Calculated properties

## Al5P2As2Sb in R3m, (11-20) slab, 4.0 Å film
HSE12 results
theoretical smallest direct gap: 2.877 eV

## PtK2 in Fm-3m, (311) slab, 11.3 Å film
PBEsol results
ionization energy: 2.91 eV

## Heusler InAu2Ho
r2SCAN results
remark: doubtful: the cell isn't fully relaxed
net moment: 0.99 μB/atom

## Al2GaN2P in P3m1, (11-20) slab, 8.3 Å film
r2SCAN+D3(BJ) results
surface energy: 0.97 J/m2